Simulation summary

AlSb (space group F-43m) doped with Ge to 1.1×10²¹ cm⁻³ (6.25% substitution of Sb), periodic doping, neutral charge state, lattice vectors held at pristine r2SCAN+rVV10 values, SOC off | LAK on r²SCAN geometries (remark: not checked against measurements) | Fermi level below the valence band edge (undoped host with as many holes in rigid bands) 0.281 eV | density of states at the Fermi level (undoped host with as many holes in rigid bands) 6.1e+21 per eV per cm³
GaSb (space group F-43m) doped with Si to 1.1×10²¹ cm⁻³ (6.25% substitution of Sb), periodic doping, neutral charge state, lattice vectors held at pristine r2SCAN+rVV10 values, SOC off | HSE06 on r²SCAN geometries (remark: not checked against measurements) | Fermi level below the valence band edge (undoped host with as many holes in rigid bands) 0.386 eV | density of states at the Fermi level (undoped host with as many holes in rigid bands) 4.7e+21 per eV per cm³
GaAs:Hg (F-43m, N_Hg = 3.4×10²⁰ cm⁻³, 1.56% of Ga sites), periodically doped with neutral impurities, r2SCAN cell parameters from before doping, excluding SOC | TASK on r²SCAN geometries (remark: not checked against measurements) | Fermi level below the valence band edge (undoped host with as many holes in jellium) 0.151 eV
BAs (space group F-43m) doped with Si to 1.1×10²¹ cm⁻³ (3.12% substitution of As), periodically doped with neutral impurities, r2SCAN cell parameters from before doping, excluding SOC | DFT-r2SCAN (remark: not checked against measurements) | Fermi level below the valence band edge 0.377 eV | Fermi level below the conduction band edge 1.693 eV
Tl-doped Si3Ge (P-4m2, 6.25% of Ge sites substituted, 7.5×10²⁰ cm⁻³), atomically ordered alloy, neutral dopants on a regular lattice, r2SCAN cell of the dopant-free crystal, SOC off | TASK on r²SCAN geometries (remark: not checked against measurements) | Fermi level below the valence band edge 0.283 eV | Fermi level below the conduction band edge 0.868 eV
GaP (space group F-43m) doped with Be to 1.5×10²¹ cm⁻³ (6.25% substitution of Ga), periodically doped with neutral impurities, r2SCAN cell parameters from before doping, excluding SOC | LAK on r²SCAN geometries (remark: not checked against measurements) | Fermi level below the valence band edge (undoped host with as many holes in jellium) 0.321 eV
2H-WS2 (P63/mmc) with a substitutional Sb_S density of 3.7×10²⁰ cm⁻³ (1% of the S sublattice), layered bulk crystal, periodic neutral dopants, pristine r2SCAN+rVV10 cell, no SOC | LAK on r²SCAN+rVV10 geometries (remark: not checked against measurements) | Fermi level below the valence band edge 0.255 eV | Fermi level below the conduction band edge 1.404 eV
CdTe (F-43m) with Li on 6.25% of the Cd sites (9.0×10²⁰ cm⁻³), periodic array of neutral dopants, at the undoped r2SCAN+rVV10 lattice, no spin-orbit coupling | DFT-r2SCAN (remark: not checked against measurements) | Fermi level below the valence band edge (undoped host with as many holes in jellium) 0.196 eV
InAlP2 (P-4m2) containing 1.4×10²¹ Zn atoms/cm³ in place of 12.5% of the Al atoms, atomically ordered alloy, neutral dopants on a regular lattice, r2SCAN cell of the dopant-free crystal, SOC off | LAK on r²SCAN geometries (remark: not checked against measurements) | Fermi level below the valence band edge (undoped host with as many holes in rigid bands) 0.282 eV | density of states at the Fermi level (undoped host with as many holes in rigid bands) 9.7e+21 per eV per cm³
R3m γ-InSe with 3.12% Cd_In (Cd concentration 5.3×10²⁰ cm⁻³), bulk, neutral dopants in a periodic supercell, site with 3 Se and 1 In neighbors below the layer midplane (along z), pristine r2SCAN+rVV10 lattice constants, 3m site symmetry, SOC neglected | r²SCAN on r²SCAN+rVV10 geometries (remark: not checked against measurements; another form is close in energy, and other methods may prefer it) | Fermi level below the valence band edge (undoped host with as many holes in jellium) 0.311 eV
BP (F-43m) with Ge on 3.12% of the P sites (1.3×10²¹ cm⁻³), periodic array of neutral dopants, at the undoped r2SCAN lattice, no spin-orbit coupling | DFT-r2SCAN (remark: not checked against measurements) | Fermi level below the valence band edge (undoped host with as many holes in jellium) 0.357 eV
InSb:Mg (F-43m, N_Mg = 9.0×10²⁰ cm⁻³, 6.25% of In sites), periodic doping, neutral charge state, lattice vectors held at pristine r2SCAN+rVV10 values, SOC off | TASK on r²SCAN geometries (remark: not checked against measurements) | Fermi level below the valence band edge (undoped host with as many holes in jellium) 0.322 eV